amorphous InGaZnO4 of low density (5.24 g/cm³), In atom (bonded to 5 O; 3.49 Å from the defect) at an O vacancy (charge 0; the missing O was bonded to 2 In and 1 Ga; nearest metals In at 2.4 Å, In at 2.5 Å, Ga at 3.1 Å, Ga at 3.4 Å and In at 3.5 Å) | HSE06 on r2SCAN geometries (remark: such values missed their lab check, which had only other elements; a learned potential made the glass; the sign means little, as η is near 1) | quadrupole coupling C_Q of ¹¹⁵In -194 MHz